Simulation summary

Compound & Case & Theory & Remark & Result \\
\hline
V_O–H complex near the a-HfO$_{2}$/a-In$_{3}$GaZn$_{2}$O$_{8}$ interface & 5.1 Å into the amorphous HfO2 from interface 1 & DFT-r2SCAN & one site in one model; one charge is only metastable; the passivant doesn't stay bonded at the defect; the same calculation in HSE06 missed its lab check & trap energy E$_{T}$ − E$_{V}$ for the +3/+1 transition, with respect to the a-In$_{3}$GaZn$_{2}$O$_{8}$ valence band 1.56 eV \\
V_O plus 2 N replacing 2 neighboring O, near the a-Al$_{2}$O$_{3}$/a-In$_{3}$GaZn$_{2}$O$_{8}$ heterointerface & 0.4 Å into the amorphous In3GaZn2O8 from interface 1 & TASK & one site in one model; the glass itself may hold the carrier; includes a wider rearrangement of the stack; an unsure charge correction; the same calculation in HSE06 missed its lab check & trap energy E$_{T}$ − E$_{V}$ for the +4/+1 transition, with respect to the a-In$_{3}$GaZn$_{2}$O$_{8}$ valence band 0.61 eV \\